Simulation summary

| Crystal | Space group | Case | Method | Remark | Result |
|---|---|---|---|---|---|
| Al₃YN₄ | Cm, no. 8 | manganese atom occupying an aluminum lattice site, an ordered alloy, on the 2a site with 4 N neighbours at a mean 1.95 Å | hybrid DFT (HSE06) | less sure for a partly filled d or f shell; the host's gap may be too narrow; this method missed its lab check | transition level above valence band (+3/+1) 0.47 eV; transition level below conduction band (+3/+1) 3.26 eV; transition level above valence band (+1/0) 0.85 eV; transition level below conduction band (+1/0) 2.88 eV; transition level above valence band (0/-1) 1.73 eV; transition level below conduction band (0/-1) 2.00 eV |
| 4H-SiC | P63mc | Cl on C's site next to interstitial H, on the quasi-cubic site of C, net spin 0 μB at charge +2 and 1 μB at charge +1 | HISS | this method missed its lab check | transition level above valence band (+2/+1) 2.64 eV; transition level below conduction band (+2/+1) 1.04 eV |
| AlGa₇As₈ | F4̄3m, no. 216 | strontium atom occupying an aluminum lattice site, an ordered alloy | DD-RSH-CAM | spin-orbit coupling matters here, and is left out; may be too deep; this method missed its lab check | transition level above valence band (0/-1) 0.49 eV; transition level below conduction band (0/-1) 1.22 eV |
| alpha-Al₂O₃ | - | silicon atom occupying an aluminum lattice site, net spin 0 μB at charge +1 and 1 μB at charge 0 | DFT (r2SCAN) | one charge is never the lowest (negative U); this method missed its lab check | transition level above valence band (+1/0) 6.76 eV; transition level below conduction band (+1/0) 0.39 eV |
| OH on As's site in free-standing monolayer arsenene (buckled honeycomb) | - | - | rev-vdW-DF2 | such values missed their lab check | transition level above valence band (+1/0) -0.42 eV; transition level below conduction band (+1/0) 1.98 eV; transition level relative to the vacuum level (+1/0) -5.91 eV; transition level above valence band (0/-1) 1.46 eV; transition level below conduction band (0/-1) 0.11 eV; transition level relative to the vacuum level (0/-1) -4.04 eV |
| monoclinic HfO₂ | P2₁/c, no. 14 | hydrogen interstitial adjacent to a tungsten atom occupying a hafnium lattice site, net spin 2 μB at charge -1 and 1 μB at charge -2, in a metastable form at charge -1 | hybrid DFT (HSE06) | - | transition level above valence band (-1/-2) 4.96 eV; transition level below conduction band (-1/-2) 0.76 eV |
| Al₃InP₄ | P4̄3m, no. 215 | palladium atom occupying an indium lattice site, an ordered alloy | r2SCAN with HSE06 band edges | less sure for a partly filled d or f shell; the host's gap may be too narrow | transition level above valence band (+1/0) 0.48 eV; transition level below conduction band (+1/0) 1.92 eV; transition level above valence band (0/-1) 1.20 eV; transition level below conduction band (0/-1) 1.21 eV; transition level above valence band (-1/-2) 1.95 eV; transition level below conduction band (-1/-2) 0.45 eV |
| β-Ga2O3 | C2/m | Li on Ga's site next to a vacancy of O, on the Ga site with 6 O neighbours at a mean 2.00 Å and the O site with 3 Ga neighbours at a mean 1.87 Å, net spin 1 μB at charge -1 and 0 μB at charge -2, in a metastable form at charge -1 | HISS | one charge is never the lowest (negative U); this method missed its lab check | transition level above valence band (-1/-2) 3.26 eV; transition level below conduction band (-1/-2) 2.13 eV |
| Ge₄SeS₃ | P1̄, no. 2 | platinum atom occupying a germanium lattice site, an ordered alloy, on the 2i site with 2 S + 1 Se neighbours at a mean 2.48 Å | DD-RSH-CAM | spin-orbit coupling matters here, and is left out; less sure for a partly filled d or f shell; a charge may not be stable | transition level above valence band (+1/0) 0.05 eV; transition level below conduction band (+1/0) 1.52 eV |
| wurtzite BeO | - | lead atom occupying a beryllium lattice site | G0W0@r2SCAN + r2SCAN relaxation energies | not converged with the cell's size; spin-orbit coupling matters here, and is left out; an unsure finite-size correction; the host's gap may be too narrow; not checked against measurements | transition level above valence band (-2/-4) 9.69 eV |
| monoclinic ZrO₂ | P2₁/c, no. 14 | silicon atom occupying a zirconium lattice site adjacent to a carbon atom occupying an oxygen lattice site, in its lowest form at each charge | DD-r2SCAN | not checked against measurements | transition level above valence band (+3/+2) 3.22 eV; pressure coefficient of the transition level's height above the valence band (+3/+2) -13 meV/GPa; pressure coefficient of the transition level's depth below the conduction band (+3/+2) 15 meV/GPa |
| rutile TiO₂ | - | chromium atom occupying a titanium lattice site, net spin 2 μB at charge 0 and 3 μB at charge -1 | hybrid DFT (HSE06) | depends on the cell's size | transition level above valence band (0/-1) 1.00 eV; transition level below conduction band (0/-1) 2.42 eV |
| Mo interstitial in hydrogenated amorphous silicon carbonitride (a-SiCN:H, 21 at.% H) | - | mean over cells' lowest sites | DFT (r2SCAN) | not checked against measurements; the glass is a bond-switching model; the guest binds to a flaw of the glass in some cells | transition level above valence band (+3/+1) 0.06 eV; transition level above valence band (+1/0) 0.37 eV |
| ZrHfO₄ | P2₁, no. 4 | cerium atom occupying a hafnium lattice site, an ordered alloy | G0W0@r2SCAN + r2SCAN relaxation energies | less sure for a partly filled d or f shell; the host's gap may be too narrow; not converged with the cell's size; not checked against measurements | transition level above valence band (0/-1) 3.50 eV |
| 2H-AlN | - | antimony atom occupying a nitrogen lattice site, net spin 0 μB at charge +4 and 1 μB at charge +3, in a metastable form at charge +3 | hybrid DFT (HSE06) | one charge is never the lowest (negative U); the spin is unsure; an unsure charge correction | transition level above valence band (+4/+3) 0.53 eV; transition level below conduction band (+4/+3) 5.06 eV |
| Bi₃SbTe₆ | R3̄m, no. 166 | aluminum interstitial, an ordered alloy | hybrid DFT (HSE06) | a lower state may be missing; spin-orbit coupling matters here, and is left out; this method missed its lab check | transition level above valence band (+3/+1) 0.40 eV |
| hexagonal GaN | - | hydrogen interstitial adjacent to a tin atom occupying a gallium lattice site, in its lowest form at each charge | DFT (r2SCAN) | the pair may not be bound; not checked against measurements | transition level above valence band (+2/0) 1.50 eV; pressure coefficient of the transition level's height above the valence band (+2/0) -7 meV/GPa; pressure coefficient of the transition level's depth below the conduction band (+2/0) 43 meV/GPa |
| 2H-MoTe₂ | P6₃/mmc, no. 194 | scandium atom occupying a molybdenum lattice site | r2SCAN+rVV10 with HSE06 band edges | less sure for a partly filled d or f shell; this method missed its lab check | transition level above valence band (0/-1) 0.49 eV; transition level below conduction band (0/-1) 0.69 eV; transition level above valence band (-1/-2) 0.82 eV; transition level below conduction band (-1/-2) 0.37 eV |
| free-standing 1T-SnS₂ monolayer with Zn replacing Sn beside a V_S | - | - | hybrid DFT (HSE06) | one charge is never the lowest in HSE06 (negative U); such values missed their lab check | transition level above valence band (+1/0) 0.34 eV; transition level below conduction band (+1/0) 2.18 eV; transition level relative to the vacuum level (+1/0) -7.10 eV |
| Al₇ScN₈ | Cm, no. 8 | palladium atom occupying a scandium lattice site, an ordered alloy | DD-RSH-CAM | less sure for a partly filled d or f shell; a charge may not be stable; the carriers may be the host's own | transition level above valence band (+3/+2) 0.17 eV; transition level below conduction band (+3/+2) 5.84 eV |
| C | Fd-3m | O on C's site next to a vacancy of C, in its lowest form at each charge | DFT (r2SCAN) | - | transition level above valence band (+1/0) 1.28 eV; pressure coefficient of the transition level's height above the valence band (+1/0) -2 meV/GPa; pressure coefficient of the transition level's depth below the conduction band (+1/0) 7 meV/GPa |
| rutile GeO2 | P42/mnm | Cr on Ge's site, net spin 2 μB at charge 0 and 3 μB at charge -1 | HISS | this method missed its lab check | transition level above valence band (0/-1) 1.68 eV; transition level below conduction band (0/-1) 3.36 eV |
| Al₄Sb₃As | P4̄3m, no. 215 | chlorine interstitial, an ordered alloy | hybrid DFT (HSE06) | a lower state may be missing; spin-orbit coupling matters here, and is left out; this method missed its lab check | transition level above valence band (+1/-1) 0.52 eV; transition level below conduction band (+1/-1) 0.90 eV |
| rhombohedral Bi₂Te₃ | - | indium atom occupying a bismuth lattice site | DD-RSH-CAM | spin-orbit coupling matters here, and is left out; a charge may not be stable; this method missed its lab check | transition level above valence band (0/-1) 0.69 eV; transition level below conduction band (0/-1) 0.00 eV |
| B-Ta2O5 | C2/c | Pt on Ta's site | DD-RSH-CAM | spin-orbit coupling matters here, and is left out; less sure for a partly filled d or f shell; an unsure finite-size correction; a charge may not be stable | transition level above valence band (-4/-5) 5.25 eV; transition level below conduction band (-4/-5) 0.39 eV |
| Al₇InN₈ | Cm, no. 8 | cerium atom occupying an aluminum lattice site, an ordered alloy, on the 2a site with 4 N neighbours at a mean 1.91 Å | hybrid DFT (HSE06) | less sure for a partly filled d or f shell; the host's gap may be too narrow; not checked against measurements | transition level above valence band (+1/0) 2.25 eV; transition level below conduction band (+1/0) 2.29 eV |
| diamond cubic Si | - | nickel interstitial adjacent to substitutional selenium, net spin 1 μB at charge +1 and 0 μB at charge 0 | DFT (r2SCAN) | this method missed its lab check | transition level above valence band (+1/0) 0.47 eV; transition level below conduction band (+1/0) 0.30 eV |
| an extra Ti atom in amorphous Al3O3N | - | mean over cells' lowest sites | DFT (r2SCAN) | not checked against measurements; a learned potential made the glass; charge or spin leaves the guest in some cells | transition level above valence band (+2/+1) 2.62 eV; transition level above valence band (+1/0) 3.06 eV |
| Pb2ZrTiO6 | R3m | interstitial Fe | hybrid DFT (HSE06) | a lower state may be missing; less sure for a partly filled d or f shell; the host's gap is unsure; this method missed its lab check | transition level above valence band (+4/+3) 1.14 eV; transition level below conduction band (+4/+3) 2.78 eV; transition level above valence band (+3/+2) 1.80 eV; transition level below conduction band (+3/+2) 2.12 eV |
| ζ-Nb₂O₅ | - | cobalt atom occupying a niobium lattice site | DD-RSH-CAM | less sure for a partly filled d or f shell; an unsure finite-size correction; the carriers may be the host's own; a charge may not be stable; this method missed its lab check | transition level above valence band (+6/+5) 0.54 eV; transition level below conduction band (+6/+5) 4.27 eV |
| ZnMgSe₂ | P4̄m2, no. 115 | yttrium atom occupying a magnesium lattice site, an ordered alloy | HSE06 + a hydrogenic model with r2SCAN's band mass | the host's gap may be too narrow; this method missed its lab check | transition level above valence band (+1/0) 2.90 eV; transition level below conduction band (+1/0) 0.04 eV |
| cubic Sc2O3 | Ia-3 | Al on Sc's site next to a vacancy of Sc, in its lowest form at each charge | DD-r2SCAN | the pair may not be bound; its two charges lie on unlike sites or axes; not checked against measurements | transition level above valence band (0/-3) 2.46 eV; pressure coefficient of the transition level's height above the valence band (0/-3) 14 meV/GPa; pressure coefficient of the transition level's depth below the conduction band (0/-3) -6 meV/GPa |